Q: What does r2SCAN on HSE06 geometries give for an Al self-interstitial (Al(i)) in wurtzite aluminium nitride (space group P6_3mc) (charge 0, spin 1/2, about Cs symmetry, nucleus: N with 4 Al at 1.85 to 1.90 Å, 3.65 Å from the atom with the most spin) (remark: in a test radical the isotropic part was over 25% off the all-electron value)?
A: The isotropic part of the nitrogen-14 hyperfine tensor is 32.7 MHz and the dipolar hyperfine coupling T of ¹⁴N (A∥ = A_iso + 2T) is 2.84 MHz.